When the (110) surface of Gd2Ge2O7 (gadolinium pyrogermanate) (space group No. 12) (5.5 Å film) is calculated with r2SCAN+SOC (remark: doubtful: it includes the strain energy of another functional's geometry), the E_surf is 1.1 J m-2.